DFT results

[SCAN+rVV10] KCoCl3 [P6_3/mmc], (10-10) face, d_slab = 11.8 Å: calculated band gap = 1.97 eV
[DFT (LDA)] Au5Cu4, (001) film, around 7 angstroms thick, outermost gold swapped out for lithium: calculated band gap = 0.00 eV